Computed values

compound	symmetry	system	functional	remark	result
Cd3F2Br2Cl2	Fmmm	-1% uniaxial strain along [001]	LDA	doubtful	hole eff. mass (directional harmonic avg.) 0.635 m0
ordered Zr0.5Ti0.5O2	I-4m2	-	PBEsol	-	hole eff. mass (directional harmonic avg.) 2.645 m0
Li4TiCO6	C2	-3% biaxial strain parallel to (001)	r2SCAN	doubtful	hole eff. mass (directional harmonic avg.) 1.937 m0
ordered PbZr0.5Ti0.5O3	I4/m	-	PBEsol	-	hole eff. mass (directional harmonic avg.) 0.644 m0
GaAl2PAs2	I-4m2	-	PBE	-	hole eff. mass (directional harmonic avg.) 0.212 m0; polycrystalline shear modulus in the Voigt-Reuss-Hill approximation 42.61 GPa; Young's modulus (Voigt–Reuss–Hill average) 106.3 GPa; C11 135.6 GPa; C12 25.68 GPa
ScInO3	R32	-	PBE	-	hole eff. mass (directional harmonic avg.) 1.455 m0
alpha-Si3N4	-	-1.5% equibiaxial strain in (11-20), other strain components zero	PBEsol	doubtful	hole eff. mass (directional harmonic avg.) 1.317 m0
Ge4N4OS	Cm	+2% uniaxial strain along [010], other dimensions held	PBE+D3	doubtful	hole eff. mass (directional harmonic avg.) 2.067 m0
ZnAl2O4 spinel	-	-	revPBE	doubtful	hole eff. mass (directional harmonic avg.) 0.887 m0
SiO2	P6222	-	r2SCAN	doubtful	hole eff. mass (directional harmonic avg.) 2.777 m0
InGa2BN4	Cm	at 20 GPa	PBEsol	-	hole eff. mass (directional harmonic avg.) 0.540 m0
YScInN3	P3m1	uniaxial [0001] strain of -3%, laterally clamped	PBEsol	-	hole eff. mass (directional harmonic avg.) 0.575 m0; strain energy per atom 12.81 meV/atom; uniaxial stress σ (positive in tension) -10.64 GPa
HfSn2GeO8	Cmm2	+3% uniaxial strain along [100]	LDA	-	hole eff. mass (directional harmonic avg.) 1.568 m0; strain energy per atom 10.22 meV/atom; uniaxial stress σ (positive in tension) 9.868 GPa
Nb2S5	Pbam	-	PBE	doubtful	hole eff. mass (directional harmonic avg.) 0.599 m0
Pb2Se2VO8Cl	P21	shear strain of +1.5% between the [010] and [100] directions	PBEsol	-	hole eff. mass (directional harmonic avg.) 4.036 m0; strain energy per atom 0.337 meV/atom; stress in shear 0.460 GPa
ordered Sn0.25Ge0.75Se	Pm	-	rev-vdW-DF2	-	hole eff. mass (directional harmonic avg.) 0.387 m0
Si2CO6	C222	-	r2SCAN	doubtful	hole eff. mass (directional harmonic avg.) 2.460 m0
Na2TaNbO6	C2	-	r2SCAN+rVV10	-	hole eff. mass (directional harmonic avg.) 2.540 m0
KAgI2	P-3m1	-	SCAN	-	hole eff. mass (directional harmonic avg.) 0.866 m0
Ge3ZrSn2O9	P-3m1	-	PBEsol	-	hole eff. mass (directional harmonic avg.) 1.762 m0
MgCd2ZnO4	Pm	+1% uniaxial strain along [001]	PBE	-	hole eff. mass (directional harmonic avg.) 0.380 m0
CdZrO2Br2	P4mm	at the lattice parameters of PbZrO2Br2	PBE+rVV10L	-	hole eff. mass (directional harmonic avg.) 1.638 m0
cubic RbPbBr3	-	-	LDA	-	hole eff. mass (directional harmonic avg.) 0.114 m0
SnSi4C5	P3m1	-	GLLB-SC	-	hole eff. mass (directional harmonic avg.) 0.662 m0
ordered ZnS0.2Se0.8	R3m	-	WC	-	hole eff. mass (directional harmonic avg.) 0.267 m0
TaNbSb2O10	Pm	+1.2% biaxial strain in the (001) plane	PBEsol	doubtful	hole eff. mass (directional harmonic avg.) 2.254 m0
KLaZr2O6	Fm-3m	-	PBEsol	doubtful	hole eff. mass (directional harmonic avg.) 1.348 m0
AlB5N6	P-62m	uniaxial [1-100] strain of -4.5%	PBE+D3	-	hole eff. mass (directional harmonic avg.) 1.196 m0
KGaF4	I-4m2	-	SCAN	-	hole eff. mass (directional harmonic avg.) 3.735 m0
Ge2SiN4	Cc	-4.5% biaxial strain parallel to (010)	PBEsol	doubtful	hole eff. mass (directional harmonic avg.) 1.120 m0; strain energy per atom 66.25 meV/atom
WSTe	Cm	-2.4% uniaxial strain along [100]	PBE+D3(BJ)	-	hole eff. mass (directional harmonic avg.) 0.952 m0; strain energy per atom 1.897 meV/atom; uniaxial stress σ (positive in tension) -1.245 GPa
ordered W0.25Mo0.75SSe	Pm	-	SCAN	-	hole eff. mass (directional harmonic avg.) 0.897 m0